Simulation summary

r2SCAN meta-GGA run on Sr2Pt2Zn (space group Immm) finished: ε1 at 633 nm = -0.78, imaginary part of the dielectric constant at a wavelength of 633 nm = 8.8